Simulation summary

formula, space group, system, functional, substitution energy [eV]
ZrSiO4, I41/amd, "Cd substituting for Si, 1 in 6", r2SCAN meta-GGA, 11.51
A15 Ti3Ir, -, "Re_{Ir} defect, 1 in 8", r2SCAN+D3(BJ)+SOC, 1.96